DFT results

substitutional rhodium on an titanium site in a-TiSi, mean of the per-site values by r2SCAN meta-GGA (remark: not checked against measurements; a learned potential made the glass) → substitution energy relative to bulk Rh and bulk Ti -0.10 eV
alpha-quartz silica (space group P3_221), defect pair of a S-on-O substitution and an O vacancy (S_O–V_O), total spin moment of 1 μB in the +1 charge state and 0 μB in the 0 charge state, with a metastable structure in the 0 charge state by r2SCAN meta-GGA (remark: one charge is never the lowest (negative U); this method missed its lab check) → (+/0) donor level above the valence band 4.04 eV, (+/0) donor level below the conduction band 2.57 eV
ceria (CeO2) (space group Fm-3m), In-on-Ce substitution (In_Ce) by DD-RSH-CAM → r_min(In–O), charge state q = +2 2.11 Å, distance of the In atom from the lattice site, charge +2 0.46 Å, r_min(In–O), charge state q = +1 2.11 Å, distance of the In atom from the lattice site, charge +1 0.35 Å, r_min(In–O), charge state q = -1 2.34 Å, distance of the In atom from the lattice site, charge -1 0.00 Å
bare W(110) slab, reaction C4H10N* → C4H9N + H* at a full inhibitor layer of butylamine (bound by BuNH2 → C4H10N* + ½ H2; 6.1 per nm²), supercell area of 1.48 nm² by transition-state theory on r2SCAN+rVV10 (remark: this method missed its lab check on layers' densities and losses) → 250 °C desorption rate constant of the gaseous product, as log10(k/s⁻¹) 6.9
gas-phase dissociation ScCl3(NHMe2)⁺ (in loosely held pieces) → ScCl3 + HNMe2⁺ by ωB97M-V//ωB97X-D3(BJ) (remark: not checked against measurements) → ΔE_diss(0 K) 0.48 eV
TiAl (space group P4/mmm), H migration by the interstitial mechanism by PBEsol on rescaled r2SCAN geometries (remark: not checked against measurements; run without spin, though r2SCAN would give the crystal moments) → migration energy Em within the (001) plane excluding ZPE 0.54 eV, migration energy Em within the (001) plane including r2SCAN ZPE 0.58 eV
SiCl4 adsorbed on fluorinated anatase TiO2(001), with 4.7 terminal F per nm², coverage 0.78 × 10¹⁴ cm⁻², molecular state by r2SCAN+rVV10 (remark: the real surface's reconstruction is left out) → total Bader charge summed over the adsorbate atoms, net of nuclear charge 0.26 e, vacuum level shift ΔE_vac due to adsorption -0.08 eV
HfO2(-111) (monoclinic, hydroxylated, 2.3 terminal OH nm⁻² + 2.3 bridging OH nm⁻²), surface O atom (bonded to 2 Hf, and to Hf of the adsorbate; 0.7 Å below the adsorbate-free surface's top heavy atom; one of 2 alike) beside the adsorbed product of the step O-H* + O-HfI3* → (O)2HfI2* + HI (earlier: HfI4 binds at O-H and loses I as HI), coverage 0.76 × 10¹⁴ cm⁻² by r2SCAN+rVV10 (remark: the product may have lower forms) → shortest O–Hf bond length 2.09 Å, longest O–Hf bond length 2.14 Å, O–Hf bond length to the adsorbate 2.02 Å